reaction Cu(hfac)* → Cu* + hfac* on Al/Cu-terminated η2-CuAl(001) (axes b < c < a), hfac: hexafluoroacetylacetonate; RPBE//rev-vdW-DF2 (remark: this method puts whole depositions too far uphill); energy of reaction with all species adsorbed separately: 0.01 eV
zinc-blende gallium phosphide, substitutional Pt on the Ga site, charge -2, spin 1/2, about Cs symmetry, nucleus: Ga with 4 P at 2.32 to 2.38 Å, 3.72 Å from the atom with the most spin, mean of 3 alike; PBEsol on HSE06 geometries; ∫(ρ↑ − ρ↓) dV over the atom's Voronoi cell: 0.026 electrons
Hf interstitial in a-Cu<sub>50</sub>Zr<sub>50</sub>, relaxation started from the biggest holes in the network, averaged over sites; RPBE on r2SCAN geometries (remark: not checked against measurements; a learned potential made the glass); solution energy with respect to elemental bulk Hf: 0.74 eV
HI adsorbed on Rh(111) with a precoverage of 3.0 PF<sub>3</sub> nm⁻², 1.01 nm² of surface per periodic cell; rev-vdW-DF2; net atoms-in-molecules (AIM) charge of the adsorbate: 0.29 e; change in surface work function after adsorption: -0.49 eV; highest adsorbate normal-mode frequency (harmonic approximation): 1854 cm⁻¹